{"compound": "V_O+2H near the interface of a-SiO2 on a-InGaZnO4 (model 2)", "system": "depth in a-SiO2 = 1.7 Å, relative to interface 1", "method": "HSE06 hybrid DFT", "remark": "one site in one model; includes a wider rearrangement of the stack; the passivant doesn't stay bonded at the defect; binding against interstitial H probably comes from the glass's unlike sites, not an attraction; an unsure charge correction; its depth differs with its charge; not checked against measurements", "Eb (positive = bound) vs. 2 isolated interstitial H atoms 5.0 Å into a-SiO2, EF at midgap of a-InGaZnO4 [eV]": 2.37}